H7 K2 Y2 (R-3m, rhombohedral) by DFT (PBE) → theoretical density 2.57 g/cc, crystal binding energy relative to isolated atoms 2.77 eV/atom, density of states at the Fermi energy 0.16 per eV per atom
potassium cyanide (KCN) (I4mm, tetragonal) by r2SCAN meta-GGA → theoretical density 1.62 g/cc, E_hull (compound itself excluded from the hull) 127 meV/atom, crystal binding energy relative to isolated atoms 4.79 eV/atom [lab value: KCN (cubic, Fm-3m): density 1.52 g/cm³ (298 K)]
AuWS2 (P63/mmc) by DFT (PBE) → theoretical density 8.75 g/cc, E_hull (compound itself excluded from the hull) 209 meV/atom, crystal binding energy relative to isolated atoms 4.80 eV/atom, density of states at the Fermi energy 0.10 per eV per atom
I6 Mg2 Zr1 (P21/m, monoclinic) by r2SCAN+rVV10 → theoretical density 4.96 g/cc, E_hull (compound itself excluded from the hull) 24 meV/atom, crystal binding energy relative to isolated atoms 3.18 eV/atom
Li4CrF7 (F-43m) by r2SCAN+U → theoretical density 2.53 g/cc, E_hull (compound itself excluded from the hull) 25 meV/atom
Al2Si3O8(OH)2·H2O (P1, triclinic) by r2SCAN+rVV10 → theoretical density 2.67 g/cc, E_hull (compound itself excluded from the hull) 45 meV/atom, crystal binding energy relative to isolated atoms 5.64 eV/atom
B1 In1 O2 (R3, rhombohedral) by r2SCAN meta-GGA → theoretical density 4.30 g/cc, E_hull (compound itself excluded from the hull) 119 meV/atom, crystal binding energy relative to isolated atoms 5.46 eV/atom
Cr1 Ge1 Ir1 Ru1 (F-43m, cubic) by DFT (PBE) → theoretical density 12.47 g/cc, E_hull (compound itself excluded from the hull) 136 meV/atom, crystal binding energy relative to isolated atoms 5.61 eV/atom, density of states at the Fermi energy 1.01 per eV per atom
As1 I3 K6 (R3, rhombohedral) by DFT (PBE) → theoretical density 2.16 g/cc, E_hull (compound itself excluded from the hull) 50 meV/atom, crystal binding energy relative to isolated atoms 2.20 eV/atom
Co1 Fe1 Ir2 (P4/mmm, tetragonal) by r2SCAN meta-GGA → theoretical density 15.85 g/cc, E_hull (compound itself excluded from the hull) 79 meV/atom, crystal binding energy relative to isolated atoms 5.95 eV/atom, density of states at the Fermi energy 0.60 per eV per atom
F12 Li2 Pd5 (C2/m, monoclinic) by r2SCAN meta-GGA → theoretical density 5.23 g/cc, E_hull (compound itself excluded from the hull) 34 meV/atom, crystal binding energy relative to isolated atoms 3.55 eV/atom
Be1 Mn2 Ni1 (P4/mmm, tetragonal) by r2SCAN+rVV10 → theoretical density 6.58 g/cc, crystal binding energy relative to isolated atoms 4.11 eV/atom, density of states at the Fermi energy 0.45 per eV per atom